Compound; Symmetry; Method; Remark; Enthalpy of mixing ΔH_mix from the Cm end members InGaB2As4 and InGaB2P4 [meV atom⁻¹]
InGaB2As2P2; P1; vdW-DF-C09; doubtful: it includes the strain energy of another functional's geometry; 14.51